Within r2SCAN, Cs2Zn3N2S (#1) is found to have a ρ of 4.24 g/cm3, a formation energy ΔEcp relative to the most competing phases of 58 meV atom⁻¹ and a cohesive energy of 2.71 eV atom⁻¹.
Within r2SCAN, Ac3NiAs6 (P21/m) is found to have a ρ of 7.76 g/cm3, a formation energy ΔEcp relative to the most competing phases of 143 meV atom⁻¹, a cohesive energy of 4.26 eV atom⁻¹ and a density of states at the Fermi energy of 0.45 per eV per atom.